First-principles data

Sr8Ag (I4/mmm) / DFT-r2SCAN / nearest-neighbour Sr–Ag distance: 3.67 Å / Sr–Sr nearest-neighbor distance: 3.97 Å
La8As5S3 (R-3m) / r²SCAN+rVV10 / B0: 77 GPa
ScNbNi₄Al₂ (P4/mmm) / DFT-r2SCAN / λ_dip (reflectance): 670 nm / R_min at the reflectivity dip: 42 %
FeGaCl6 (Cm) / DFT-HSE06 / computed minimum direct band gap: 3.37 eV
C₁₂H₈S₄ (P1̄) / DFT-HSE06 / computed minimum direct band gap: 3.26 eV / computed band gap in the presence of spin-orbit coupling: 3.18 eV
VAl₁₃ (C2/m) / DFT-r2SCAN / mean Bader basin volume V_Bader of V: 14.2 Å^3 / mean Bader basin volume V_Bader of Al: 16.1 Å^3
PbAlBrCl₄ (C2/m) / r²SCAN+rVV10 shifted to the HSE06 gap / direct absorption onset at α = 1 μm⁻¹: 4.83 eV / computed E_onset − Eg: 0.04 eV / direct absorption onset at α = 10 μm⁻¹: 5.27 eV / direct-transition absorption coefficient α(589 nm): 0.00 per μm / limiting efficiency of a 0.5-micrometre-thick solar cell based on the direct absorption spectrum: 0.0 %
Sc₂PtP (Amm2) / DFT-r2SCAN / EFG Vzz (P): -2.99 ×10²¹ V/m² / EFG asymmetry parameter η at the P site: 0.00
In₃Ga₇ (C2/m) / DFT-r2SCAN / unscreened intraband plasma energy: 7.44 eV / smallest principal Drude plasma energy ħω_p: 6.32 eV / lowest plasmon frequency: 12.63 eV / −ε1/ε2 at 633 nm: 2.2 / solar absorptivity of the opaque material: 12 % / light transmittance τv of a 10 nm layer: 11 %
Nb₂IrS₆ (C2/m) / r²SCAN+rVV10 / EFG Vzz (Nb): -8.48 ×10²¹ V/m² / EFG asymmetry parameter η at the Nb site: 0.61 / magnitude of e²qQ/h at the Nb site: 65.6 MHz / highest Nb NQR frequency: 10.6 MHz
La3Cd2As6 (C2/m) / DFT-r2SCAN / mean Bader effective charge QB of La: 1.63 e / mean Bader effective charge QB of Cd: 0.42 e / mean Bader effective charge QB of As: -0.96 e
UO₂(NO₃)₂·6H₂O (Cmc2₁) / r²SCAN+rVV10 / nearest-neighbour H–O distance: 0.97 Å / nearest-neighbour N–O distance: 1.22 Å / nearest-neighbour U–O distance: 1.77 Å
A-site-ordered perovskite GdCu₃Mn₄O₁₂ / r²SCAN+U / interband part of Im ε(ω) at a photon energy of 0.5 eV: 4.5 / interband part of Im ε(ω) at a photon energy of 0.75 eV: 2.1 / interband part of Im ε(ω) at a photon energy of 1 eV: 1.5 / interband part of Im ε(ω) at a photon energy of 1.25 eV: 1.4 / interband part of Im ε(ω) at a photon energy of 1.5 eV: 1.8 / interband part of Im ε(ω) at a photon energy of 2 eV: 3.4
PdTiSe₂ (C2/m) / r²SCAN+rVV10 / mean Bader effective charge QB of Pd: -0.09 e / mean Bader effective charge QB of Ti: 1.62 e / mean Bader effective charge QB of Se: -0.76 e
Hf₆MnPt₂ (Amm2) / DFT-r2SCAN / computed band gap in the presence of spin-orbit coupling: 0.00 eV
ZnVO3 (Pnma) / r²SCAN+U / E_hull: 73 meV atom⁻¹ / crystallographic density Dx: 5.66 g cm⁻³
LaScGa₄ (P6/mmm) / DFT-r2SCAN / (ρλ)_max (worst transport axis): 15.1 ×10⁻¹⁶ Ω m²
Fe₁₇O₁₈ (P1̄) / r²SCAN+U / slope of Eg versus pressure: -8.8 meV/GPa / computed bandgap volume deformation potential αV: 1.46 eV / d(log moment)/d(log volume): 0.11 / bulk modulus B: 165 GPa
Ag₂Ru₂O₇ (Fd3̄m) / DFT-r2SCAN / enthalpy of formation: -0.74 eV/atom
LaVSn (P4/nmm) / DFT-r2SCAN / N_5d(EF) of La in states/(eV·La atom): 0.40 / N_4f(EF) of La in states/(eV·La atom): 0.029 / N_3d(EF) of V in states/(eV·V atom): 0.15 / N_5s(EF) of Sn in states/(eV·Sn atom): 0.002 / N_5p(EF) of Sn in states/(eV·Sn atom): 0.12
Fe₂Co (C2/m) / DFT-r2SCAN / 3d orbital population per Fe atom (occupied states): 6.7 / iron 3d band centre (filled states only, Fermi level at zero): -2.76 eV / 3d orbital population per Co atom (occupied states): 7.7 / cobalt 3d band centre (filled states only, Fermi level at zero): -2.92 eV
TiRhCuZn (I4̄m2) / DFT-r2SCAN / intensity reflection coefficient at 450 nm: 53 % / intensity reflection coefficient at 550 nm: 53 % / intensity reflection coefficient at 633 nm: 56 % / intensity reflection coefficient at 650 nm: 56 %
Tl₃OAt (P6₃/mmc) / r²SCAN+rVV10 shifted to the HSE06 gap / long-wavelength refractive index: 2.92 / ε∞: 8.53 / refractive index n (λ = 589 nm): 3.56 / double refraction at long wavelengths: 0.261 / optical anisotropy Δn (589 nm): 0.407 / direct absorption onset at α = 1 μm⁻¹: 1.62 eV
Rb₆HgSe₄ (P6₃mc) / r²SCAN+rVV10 / electron band mass: 0.33 m_0
CaCrIn5 (P4/mmm) / r²SCAN + spin-orbit coupling / local orbital moment on Cr for spin quantisation along the c axis: -0.038 μ_B / orbital moment of Cr for a-axis magnetisation: -0.033 μ_B
Sc₄GeCSb (Cmcm) / DFT-r2SCAN / mean Bader basin volume V_Bader of Sc: 11.7 Å^3 / mean Bader basin volume V_Bader of Ge: 36.9 Å^3 / mean Bader basin volume V_Bader of C: 16.1 Å^3 / mean Bader basin volume V_Bader of Sb: 39.9 Å^3
BaPtCl₆ (R3̄m) / r²SCAN+rVV10 shifted to the HSE06 gap / computed E_onset − Eg: 0.22 eV / direct absorption onset at α = 10 μm⁻¹: 3.48 eV / direct-transition absorption coefficient α(589 nm): 0.00 per μm / limiting efficiency of a 0.5-micrometre-thick solar cell based on the direct absorption spectrum: 4.8 %
Ba₂RhO₄ (I4/mmm) / DFT-r2SCAN / interband part of Im ε(ω) at a photon energy of 3 eV: 1.8 / interband part of Im ε(ω) at a photon energy of 5 eV: 5.2
C₄H₁₆N₁₀O₆Se (P1̄) / r²SCAN+rVV10 / effective mass of electrons at an angle of 7° to the crystallographic a axis: 0.93 m_0 / effective mass of electrons at an angle of 2° to the crystallographic b axis: 1.2 m_0 / electron m* at 5° relative to the a–b plane normal: 6.5 m_0
Ca₂TiReO₆ (P2₁/m) / r²SCAN+U / mean Bader effective charge QB of Ca: 1.60 e / mean Bader effective charge QB of Ti: 2.34 e / mean Bader effective charge QB of Re: 2.27 e / mean Bader effective charge QB of O: -1.30 e
Tl₂Ag₃(PO₄)₃ (C2/c) / DFT-r2SCAN / elastic constant C11: 130 GPa / elastic constant C12: 61.9 GPa / elastic constant C13: 80.9 GPa / elastic constant C22: 109 GPa / elastic constant C23: 61.2 GPa / elastic constant C33: 141 GPa
Mn₂Fe₃W(PO₄)₆ (R3) / r²SCAN+U / d(log moment)/d(log volume): 0.10 / bulk modulus B: 138 GPa